DFT results

We ran binary-encounter-Bethe (BEB) theory on Hartree-Fock orbitals with an ωB97M-V threshold on gaseous P(OH)3 (name: trihydroxyphosphine) (remark: not checked against measurements) and found that its peak total electron-impact ionization cross section is 7.89 Å² and its electron energy at the peak of the ionization cross section is 90 eV. We ran binary-encounter-Bethe (BEB) theory on Hartree-Fock orbitals with an ωB97M-V threshold on gaseous SiMe2Cl2 (name: dichlorodimethylsilane) (remark: not checked against measurements) and found that its peak total electron-impact ionization cross section is 14.5 Å² and its electron energy at the peak of the ionization cross section is 72 eV. We ran binary-encounter-Bethe (BEB) theory on Hartree-Fock orbitals with an ωB97M-V threshold on gaseous TaCl4(OAc) (name: (acetato)tetrachlorotantalum) (remark: not checked against measurements; Hartree-Fock's electronic state may differ from DFT's) and found that its peak total electron-impact ionization cross section is 21.3 Å² and its electron energy at the peak of the ionization cross section is 80 eV. We ran binary-encounter-Bethe (BEB) theory on Hartree-Fock orbitals with an ωB97M-V threshold on gaseous SiBr3 (name: tribromosilyl radical) (remark: not checked against measurements) and found that its peak total electron-impact ionization cross section is 14.4 Å² and its electron energy at the peak of the ionization cross section is 62 eV.